First-principles data

Nb (space group Im-3m), exchange of a solute Fe atom with a neighboring Nb vacancy, 2.86 Å jump with fractional vector 0.5, 0.5, 0.5; DFT-PBEsol (remark: not checked against measurements); energy barrier 1.05 eV
SiOCN glass (H atomic fraction 11%, model stoichiometry Si40O40N18C10H14), one N2 molecule, at one cell's lowest site, centred 2.8 Å from the nearest atom of the undisturbed glass, closest contact N to H 2.56 Å, at rest; r2SCAN+rVV10 (remark: the glass is a bond-switching model; for the intact gas, which may also react with the glass); harmonic wavenumber of the guest with the glass held still (highest mode) 2500 cm-1; harmonic wavenumber of the guest with the glass held still (2nd highest mode) 110 cm-1; harmonic wavenumber of the guest with the glass held still (3rd highest mode) 90 cm-1; harmonic wavenumber of the guest with the glass held still (4th highest mode) 70 cm-1; harmonic wavenumber of the guest with the glass held still (5th highest mode) 60 cm-1; harmonic wavenumber of the guest with the glass held still (6th highest mode) 30 cm-1
the reaction SiBr* + H* → HBr* + Si* on Si-terminated C54-TiSi2(111); harmonic transition-state theory on RPBE//rev-vdW-DF2 (remark: only an estimate, as no saddle converged); log10 of the forward rate constant in s⁻¹ (200 °C, per site at unit coverages) -1.8; log10 of the forward rate constant in s⁻¹ (300 °C, per site at unit coverages) 0.9; log10 of the forward rate constant in s⁻¹ (400 °C, per site at unit coverages) 2.8
amorphous In-Ga mixed oxide with a molar In-to-Ga ratio of 2:1, O atom (neighbours Ga at 1.91 Å (which has 4 O), Ga at 1.97 Å (5 O), In at 2.23 Å (5 O), In at 2.26 Å (5 O); 2.9 Å from the defect) at an O vacancy (charge +2; the missing O was bonded to 2 In and 1 Ga; nearest metals Ga at 1.8 Å, In at 2.5 Å, In at 2.6 Å, In at 2.9 Å and In at 3.4 Å); r2SCAN ΔSCF (remark: not checked against measurements; a learned potential made the glass; includes a lasting rearrangement of the glass; without the cell's charged background, about 0.2 eV higher per unit of positive charge); core-level O 1s binding-energy shift (relative to its element's mean in the defect-free film) 0.41 eV
diamond cubic Si (space group Fd-3m), fluorine–arsenic defect pair (F_i–As_Si), charge +1, spin 1/2, about Cs symmetry, nucleus: Si with 1 F at 1.84 Å, 2 Si at 2.32 Å and 1 As at 2.40 Å, with the most spin; r2SCAN on HSE06 geometries (remark: this charge is never the stable one; probably depends on the cell's size); net spin on the atom (in its Voronoi cell) 0.238 electrons
elementary step SiF2I2* → SiF2I* + I* at the Co/Si-terminated (100) surface of CoSi; optB88-vdW//rev-vdW-DF2 (remark: the same calculation in rev-vdW-DF2 missed its lab check); activation barrier from the adsorbed reactant 0.10 eV; energy of the transition state relative to the gas-phase reactant -1.19 eV
CH2CHCH2* on Mo(111), 1.2 nm² cell; rev-vdW-DF2 (remark: a forced packing, past saturation); work function (6.7 per nm²) 4.10 eV; mean Bader charge per adsorbate (6.7 per nm²) -0.59 e
Br adatom on clean RuAl(110), coverage 1.00 per nm²; r2SCAN+rVV10; shortest bond from adsorbate Br to surface Ru 2.55 Å
aqueous conversion of [InCl(H2O)5]²⁺ (octahedral, singlet) to [InCl(H2O)6]²⁺ (pentagonal bipyramidal, singlet), balanced by liquid water; ωB97M-V/SMD//B3LYP-D4 with no outer waters (remark: not checked against measurements); standard Gibbs energy change at 25 °C 16.9 kJ/mol
tetragonal (P42/nmc) ZrO2 with Al on 6.25% of the cation sites and compensating vacancies on 1.56% of the O sites, stress-free, one quasi-random Zr30Al2O63 cell; r2SCAN+rVV10; mean Bader charge of Al 2.58 e; mean Bader charge of Zr 2.69 e; mean Bader charge of O -1.36 e
CuAl2 (space group I4/mcm), Ti-Ti pair (Ti on Al's site), θ phase structure, 96-site supercell, 3.37 Å apart, on lattice sites 3.19 Å apart, sharing 4 host neighbours; PBEsol on rescaled r2SCAN geometries (remark: not checked against measurements; may not be converged with the k-mesh); binding energy (positive if they attract) 0.061 eV
tetragonal (P42/nmc) phase of Hf0.5Zr0.5O2 doped with Ba on 3.12% of cation sites, with 1.56% of the O sites vacant for charge compensation, clamped to the polar phase's (001) plane at -3% biaxial strain, in its own lowest orientation, one quasi-random Zr16Hf15BaO63 cell; r2SCAN+rVV10 (remark: the tetragonal cell is distorted, and is tetragonal only on average); mean Born effective charge of Ba 2.81 e; mean Born effective charge of Hf 5.26 e; mean Born effective charge of Zr 5.35 e; mean Born effective charge of O -2.66 e
gas-phase reaction SiH3(OMe) → SiH2(OMe) + H; a collision-limit estimate on ωB97M-V//PBE0-D3(BJ) (remark: not checked against measurements); log10 of an upper bound on the high-pressure rate constant in s⁻¹ (200 °C) -25.9; log10 of an upper bound on the high-pressure rate constant in s⁻¹ (300 °C) -18.4; log10 of an upper bound on the high-pressure rate constant in s⁻¹ (400 °C) -13.1
C-doped antipolar orthorhombic Pbca ZrO2 with 12.5% of the cation sites occupied by C, stress-free, one quasi-random Zr28C4O64 cell; HSE06 on r2SCAN+rVV10 geometries (remark: not checked against measurements); calculated band gap (counting any defect levels) 4.7 eV
reaction HF + GeH(OH)(GeH3)2 → H2O + GeHF(GeH3)2 in aqueous solution, undissociated molecules at 1 mol/L in pure water, no explicit solvent; DLPNO-CCSD(T)/CBS//B3LYP-D4 plus ωB97M-V/SMD solvation (remark: checked against only a few measurements; the continuum hydrates HF too weakly); Gibbs energy of reaction at 25 °C -28.6 kJ/mol
the reaction Mo(N(CH3)2)(NH2)* → Mo(NH2)* + N(CH3)2* on Mo/N-terminated β-Mo2N(001); rev-vdW-DF2 (remark: the saddle has no imaginary mode on a rigid slab; an earlier saddle may be higher); Mo-C distance in the transition state (breaking bond) 2.82 Å; net Bader charge on the adsorbate in the transition state -0.65 e; zero-point correction to the forward barrier -0.06 eV
HO2⁻ oxidation of the germanium–hydrogen bond of Ge(GeH3)(OH)2-H, a cluster representing germanium, in aqueous medium, 3 further explicit waters, etchant at 1 mol/L, multistep oxidation; ωB97M-V/SMD//B3LYP-D4 (remark: this method missed its lab check; probably too high, as this functional overestimates saddles with a long O-O bond; ωB97M-V's barriers for Ge and SiGe are far above those from measured etch rates); gas-phase electronic part of the Gibbs energy barrier at 25 °C -31.9 kJ/mol; continuum solvation part of the Gibbs energy barrier at 25 °C 82.7 kJ/mol; zero-point part of the Gibbs energy barrier at 25 °C 3.6 kJ/mol; thermal enthalpy part of the Gibbs energy barrier at 25 °C -0.3 kJ/mol; entropic (-TΔS) part of the Gibbs energy barrier at 25 °C 52.3 kJ/mol
amorphous InGaZnO4, Ga atom (neighbours O at 1.83, 1.87, 1.88 and 1.92 Å; nearest metal Zn at 2.89 Å; 2.22 Å from the defect) at an O vacancy (charge +2; the missing O was bonded to 2 In and 2 Ga; nearest metals Ga at 2.2 Å, In at 2.3 Å, Ga at 2.3 Å, In at 2.7 Å and Zn at 3.0 Å); r2SCAN ΔSCF (remark: not checked against measurements; a learned potential made the glass; includes a lasting rearrangement of the glass; without the cell's charged background, about 0.2 eV higher per unit of positive charge); core-level Ga 2p binding-energy shift (relative to its element's mean in the defect-free film) 0.85 eV
reaction Al(EtCp)I2* → Al(EtCp)I* + I* on Al/Co-terminated CoAl(110); harmonic transition-state theory on r2SCAN+rVV10//rev-vdW-DF2 (remark: the same calculation in rev-vdW-DF2 missed its lab check on barriers; the barrier may be far too high, as the path may not begin at the reactant's lowest pose; the slab's lower magnetic state isn't used); log10 of the backward rate constant in s⁻¹ (300 °C, per site at unit coverages) 4.8; log10 of the reaction probability per collision from the gas (300 °C) 0.0
gas-phase dissociation Sc(SiMe3)Cl2⁻ → ScCl2⁻ + SiMe3; ωB97M-V//ωB97X-D3(BJ) (remark: not checked against measurements); dissociation energy at 0 K 2.45 eV
pair of neutral H and Sr atoms in vacuum, lowest electronic state found, relative to the separate atoms; scalar-relativistic MP2 (remark: not checked against measurements); interaction energy (0.6 Å apart) 66.02 eV; interaction energy (0.7 Å apart) 41.40 eV; interaction energy (0.9 Å apart) 18.24 eV; interaction energy (1 Å apart) 12.31 eV; interaction energy (1.1 Å apart) 8.297 eV; interaction energy (1.2 Å apart) 5.457 eV
otherwise H-covered (11-20) surface of 4H-SiC, reaction SiH2(g) → SiH2* (addition to dangling bonds; the Si atom bridges the two sites) at two bonded surface atoms (bare Si and bare C), 1.07 nm² cell; HSE06-D3(BJ)//r2SCAN+rVV10 (remark: not checked against measurements; a structure isn't fully relaxed); reaction energy (from the separated reactants to the product) -3.64 eV
AlCl(NH2) + Cl⁻ channel of DEA to gaseous AlCl2(NH2); ωB97M-V//ωB97X-D3(BJ) (remark: not checked against measurements); thermochemical threshold energy at 0 K 1.60 eV
dissociative ionization of gaseous CoClBr into CoBr + Cl⁺ + 2 e⁻ by electron impact; CCSD(T)//ωB97X-D3(BJ) (remark: not checked against measurements); thermochemical threshold energy at 0 K 17.18 eV
gaseous [InMe2Br]2; PBE0-D3(BJ); In-C distance (centre to ligand) 2.134 Å; In-Br distance (centre to ligand) 2.730 Å; intrinsic atomic orbital charge on the central In 0.87 e; Bader charge on the central In 1.29 e; distance between the two central atoms 3.843 Å
NiSi2 (space group Fm-3m), random distribution of C on the Si sublattice, 5.8 per 100 lattice sites, or 9% of the Si sites; DFT-PBEsol (remark: many defects may have changed form on relaxing); shortest distance from C to the nearest C 2.80 Å; shortest distance from C to the nearest Ni 1.86 Å; shortest distance from C to the nearest Si 1.83 Å; shortest distance from Ni to the nearest Ni 2.40 Å; shortest distance from Ni to the nearest Si 2.15 Å; shortest distance from Si to the nearest Si 2.40 Å
amorphous In-Ga mixed oxide with a molar In-to-Ga ratio of 3:1, In atom (bonded to 5 O at 2.02 to 2.25 Å), defect-free, quenched sample 3; HSE06 on r2SCAN geometries (remark: such values missed their lab check, which had only other elements; a learned potential made the glass; the sign means little, as η is near 1); quadrupole coupling C_Q of ¹¹⁵In -274 MHz
gas-phase dissociation ZrEtCl2⁺ → ZrEtCl + Cl⁺; ωB97M-V//ωB97X-D3(BJ) (remark: not checked against measurements; a ground state's spin is unsure); dissociation energy at 0 K 11.60 eV
Co_3/TaC(100) (clean surface), lowest form found, unreacted with the surface; r2SCAN+rVV10 (remark: this method missed its lab check; its magnetic state differs between methods; the reference is hcp Co, though this method puts fcc lower); energy per atom relative to the bulk metal 1.15 eV
amorphous SiO2 surface with an F coverage of 4.1 nm⁻², etch step (*O)2SiF2 + F(g) → (*O)SiF3 + *O• (F• breaking the Si-O back bond, from the Si side), at a site where one Si atom starts bonded to F at 1.56, F at 1.58, O at 1.60, O at 1.61 Å, 1.45 nm² cell; RPBE//r2SCAN+rVV10 (remark: r2SCAN+rVV10 missed its lab check on barriers; one patch of a glass that a learned potential made; one site of one small amorphous model; semilocal DFT tends to lower or remove radicals' barriers; the saddle covers only a later part of the step; the surface is metastable, as it has a lower form); activation barrier (from the start of the path) 0.09 eV; transition-state energy (relative to the separated reactants) -0.42 eV; overall barrier (largest rise from any state to a later one) 0.09 eV
amorphous Si3N4 surface with 4.3 NH2 and 4.3 NH groups per nm², as against an amorphous SiO2 surface with 4.1 OH groups per nm², initial uptake of HfCl4 after the inhibitor acetic acid (100 Pa; a full layer wherever it stays), precursor at 10 Pa; transition-state theory on r2SCAN+rVV10 (no better than guessing on published processes) (remark: this method missed its lab check on sticking probabilities; first steps on ideal surfaces, not a film's selectivity; one patch of a glass that a learned potential made; the limits are for a further step that takes 1 s or no time; the slab has a lower form; this approach missed its lab check on selectivity; uptake on Si3N4 may be too high; uptake on SiO2 may be too low); lower limit of log10 of the uptake rate on Si3N4 over that on SiO2 (150 °C) 0.0; lower limit of log10 of the uptake rate on Si3N4 over that on SiO2 (250 °C) -5.2; upper limit of log10 of the uptake rate on Si3N4 over that on SiO2 (150 °C) 2.5; upper limit of log10 of the uptake rate on Si3N4 over that on SiO2 (250 °C) 2.9
gaseous Mo(OEt)⁻, quintet, anion of: ethoxomolybdenum; ωB97X-D3(BJ); Mo-O distance 1.975 Å